compound; space group; theory; result
Ti3BeC; Pm-3m; r2SCAN; "G-modulus 120 GPa; Young modulus 288 GPa"
Cu2O2(SO4); C2/c, #15; r2SCAN; "crystallographic density D_x 3.61 g/cm3; atomisation energy per atom 3.85 eV atom⁻¹; DOS at E_F 0.074 per eV per atom"
uranium trioxide; Pm-3n, #223; r2SCAN+U; "G-modulus 47.8 GPa; Young modulus 136 GPa"
Fr2MnFeCl6; P-3m1, #164; r2SCAN+U+rVV10; computed minimum direct energy gap 3.06 eV